DFT results

Crystal  Space group  Method  Remark  Result
ZnSc2S4  Fd-3m  mBJ  -  directional harmonic mean hole mass ⟨1/m_h*⟩⁻¹ 0.605 m_e
ordered Zn₀.₂₅Cd₀.₇₅Te₀.₅Se₀.₅  Cmm2, orthorhombic  GGA-PBEsol  -  directional harmonic mean hole mass ⟨1/m_h*⟩⁻¹ 0.159 m_e; mixing energy relative to ZnCd₃Te₄ and ZnCd₃Se₄ in the P-43m structure 15.87 meV/atom
SnZrF₆ (tin zirconium fluoride)  P2/c, monoclinic  LDA  -  directional harmonic mean hole mass ⟨1/m_h*⟩⁻¹ 1.270 m_e
Al3GaP2N2  Cmc21  GGA-PBE  doubtful: the gap is so narrow that the bands may be inverted  directional harmonic mean hole mass ⟨1/m_h*⟩⁻¹ 0.478 m_e